According to r2SCAN meta-GGA, In in place of Si at the interface of SiO2 on Si(110), abrupt model (1.59×10¹⁴ per cm²) (remark: an idealized interface; this method failed its lab check) has a segregation energy (from the interior of Si) of -0.20 eV.
At the r2SCAN meta-GGA level, carbon occupying the germanium site at the interface of GaAs grown on (110)-oriented germanium (areal density 1.46 × 10¹⁴ cm⁻²) shows a segregation energy (from the interior of Ge) of -0.21 eV and a shift of the band offsets (GaAs less Ge) of 0.04 eV.
At the r2SCAN meta-GGA level, Cl interstitial at the MoSi2/Si interface with MoSi2(001) ∥ Si(110) (areal density 1.59 × 10¹⁴ cm⁻²) (remark: another sort of site lies lower; the contact is strongly strained; a lone dopant may differ; an idealized interface; this method failed its lab check) shows a segregation energy (from the interior of Si) of -2.12 eV, a segregation energy (from the interior of MoSi2) of -6.79 eV and a partition energy (inside MoSi2 less inside Si) of 4.68 eV.
At the r2SCAN meta-GGA level, In in place of Ge or Si at the interface of SiO2 on Si0.75Ge0.25(001) (1.66×10¹⁴ per cm²) (remark: an idealized interface; this method failed its lab check) shows a segregation energy (from the interior of Si0.75Ge0.25) of -0.12 eV.
According to r2SCAN meta-GGA, C impurity on the As site at the Pd(001)/GaAs(001) interface (areal density 1.56 × 10¹⁴ cm⁻²) (remark: the reference site may not be converged; an idealized interface; this method failed its lab check on Si and Ge) has a segregation energy (from the interior of GaAs) of -0.73 eV.
According to HSE06 hybrid DFT, selenium occupying Ge or Si lattice sites at the interface of germanium on (111)-oriented silicon (areal density 1.95 × 10¹⁴ cm⁻²) has a segregation energy (from the interior of Si) of 0.02 eV, a segregation energy (from the interior of Ge) of -0.16 eV and a partition energy (inside Ge less inside Si) of 0.18 eV.
According to r2SCAN meta-GGA, Zr impurity on the Ti site at the interface between C54-phase TiSi2(311) and Si(111) (areal density 1.3 × 10¹⁴ cm⁻²) (remark: the contact is strongly strained; an idealized interface; this method failed its lab check) has a segregation energy (from the interior of C54-TiSi2) of -0.22 eV.
According to r2SCAN meta-GGA, Al in place of Si at the interface of C54-TiSi2(111) on Si(001) (1.12×10¹⁴ per cm²) (remark: the reference site may not be converged; an idealized interface; this method failed its lab check) has a segregation energy (from the interior of Si) of -1.32 eV, a segregation energy (from the interior of C54-TiSi2) of -0.66 eV and a partition energy (inside C54-TiSi2 less inside Si) of -0.66 eV.
According to r2SCAN meta-GGA, the Si/Si0.75Ge0.25(001) heterostructure with Sb replacing an interfacial Ge or Si atom (areal density 0.83 × 10¹⁴ cm⁻²) (remark: the alloy is an ordered stand-in) has a segregation energy (from the interior of Si0.75Ge0.25) of 0.00 eV and a segregation energy (from the interior of Si) of 0.02 eV.
According to HSE06 hybrid DFT, substitutional C on the Ge/Si site at the NiSi0.5Ge0.5(10-1)/Si0.5Ge0.5(111) interface (areal density 1.88 × 10¹⁴ cm⁻²) (remark: another sort of site lies lower; a nearly equal site gives another shift; this method puts another site lower; an idealized interface; the same calculation in r2SCAN failed its lab check) has a segregation energy (from the interior of Si0.5Ge0.5) of -0.34 eV, a segregation energy (from the interior of NiSi0.5Ge0.5) of -1.81 eV, a partition energy (inside NiSi0.5Ge0.5 less inside Si0.5Ge0.5) of 1.47 eV and a shift of the electron barrier (doped less clean) of 0.20 eV.
According to HSE06 hybrid DFT, P impurity on the As site at the Pd(001)/GaAs(001) interface (areal density 1.56 × 10¹⁴ cm⁻²) (remark: an idealized interface; the same calculation in r2SCAN failed its lab check on Si and Ge) has a segregation energy (from the interior of GaAs) of -0.03 eV.
According to r2SCAN meta-GGA, tungsten substitution for titanium at the TiN(001)/In0.5Ga0.5As(001) interface (areal density 1.44 × 10¹⁴ cm⁻²) (remark: the contact is strongly strained; an idealized interface; this method failed its lab check on Si and Ge) has a segregation energy (from the interior of TiN) of -0.48 eV.
According to HSE06 hybrid DFT, H as an interstitial at the interface of Er3Si5(0001) on Si(111) (1.3×10¹⁴ per cm²) (remark: an idealized interface; the same calculation in r2SCAN failed its lab check) has a segregation energy (from the interior of Si) of -2.67 eV, a segregation energy (from the interior of Er3Si5) of -0.68 eV and a partition energy (inside Er3Si5 less inside Si) of -1.99 eV.
According to r2SCAN meta-GGA, As in place of Ge at the interface of NiGe(101) on Ge(111) (0.9×10¹⁴ per cm²) (remark: an idealized interface; this method failed its lab check) has a segregation energy (from the interior of Ge) of -1.13 eV, a segregation energy (from the interior of NiGe) of -0.50 eV and a shift of the electron barrier (doped less clean) of 0.10 eV.
According to r2SCAN meta-GGA, F interstitial at the Y3Si5/Si interface with Y3Si5(0001) ∥ Si(111) (areal density 0.65 × 10¹⁴ cm⁻²) (remark: an idealized interface; this method failed its lab check) has a segregation energy (from the interior of Si) of -3.52 eV, a segregation energy (from the interior of Y3Si5) of -1.01 eV and a shift of the electron barrier (doped less clean) of 0.00 eV.
At the HSE06 hybrid DFT level, Al(001)/GaAs(001) interface with As termination and Be on the Ga site (areal density 1.56 × 10¹⁴ cm⁻²) (remark: the reference site may not be converged; an idealized interface; the same calculation in r2SCAN failed its lab check on Si and Ge) shows a segregation energy (from the interior of GaAs) of -0.50 eV.
At the HSE06 hybrid DFT level, CoSi2(111) contact to Si(111) in the type-B epitaxial orientation, with gallium substituted for silicon at the interface (areal density 1.95 × 10¹⁴ cm⁻²) (remark: the contact is strongly strained; an idealized interface; the same calculation in r2SCAN failed its lab check) shows a segregation energy (from the interior of Si) of -0.99 eV, a segregation energy (from the interior of CoSi2) of -0.65 eV and a partition energy (inside CoSi2 less inside Si) of -0.34 eV.
According to r2SCAN meta-GGA, interstitial chlorine at the interface of germanium grown on (001)-oriented Si0.25Ge0.75 (areal density 1.59 × 10¹⁴ cm⁻²) (remark: another sort of site lies lower; the alloy is an ordered stand-in) has a segregation energy (from the interior of Si0.25Ge0.75) of -0.01 eV, a segregation energy (from the interior of Ge) of -0.16 eV and a partition energy (inside Ge less inside Si0.25Ge0.75) of 0.14 eV.
According to HSE06 hybrid DFT, Si→S substitution at the Y3Si5(0001)/Si(111) junction interface (areal density 1.3 × 10¹⁴ cm⁻²) (remark: a lone dopant may differ; an idealized interface; the same calculation in r2SCAN failed its lab check) has a segregation energy (from the interior of Si) of -2.78 eV, a segregation energy (from the interior of Y3Si5) of 0.06 eV, a partition energy (inside Y3Si5 less inside Si) of -2.85 eV and a shift of the electron barrier (doped less clean) of -0.03 eV.
At the HSE06 hybrid DFT level, H interstitial at the PtSi/Si interface with PtSi(110) ∥ Si(111) (areal density 1.3 × 10¹⁴ cm⁻²) (remark: another sort of site lies lower; a lone dopant may differ; an idealized interface; the same calculation in r2SCAN failed its lab check) shows a segregation energy (from the interior of Si) of -1.45 eV, a segregation energy (from the interior of PtSi) of -1.22 eV, a partition energy (inside PtSi less inside Si) of -0.23 eV and a shift of the electron barrier (doped less clean) of 0.14 eV.
According to r2SCAN meta-GGA, Sb in place of Si at the interface of SiO2 on Si(111), abrupt model (0.65×10¹⁴ per cm²) (remark: a nearly equal site gives another shift; an idealized interface; this method failed its lab check) has a segregation energy (from the interior of Si) of -0.07 eV.
At the r2SCAN meta-GGA level, Si→N substitution at the Y3Si5(0001)/Si(111) junction interface (areal density 0.65 × 10¹⁴ cm⁻²) (remark: another sort of site lies lower; an idealized interface; this method failed its lab check) shows a segregation energy (from the interior of Si) of -1.94 eV, a segregation energy (from the interior of Y3Si5) of -0.99 eV and a shift of the electron barrier (doped less clean) of -0.01 eV.
According to r2SCAN meta-GGA, Cl as an interstitial at the interface of NiSi2(110) on Si(110) (0.8×10¹⁴ per cm²) (remark: another sort of site lies lower; an idealized interface; this method failed its lab check) has a segregation energy (from the interior of Si) of -0.78 eV, a segregation energy (from the interior of NiSi2) of -3.67 eV and a shift of the electron barrier (doped less clean) of 0.05 eV.
According to r2SCAN meta-GGA, S in place of Si at the interface of C49-TiSi2(010) on Si(001) (1.69×10¹⁴ per cm²) (remark: a nearly equal site gives another shift; the contact is strongly strained; the reference site may not be converged; an idealized interface; this method failed its lab check) has a segregation energy (from the interior of Si) of -3.31 eV, a segregation energy (from the interior of C49-TiSi2) of -2.49 eV and a partition energy (inside C49-TiSi2 less inside Si) of -0.82 eV.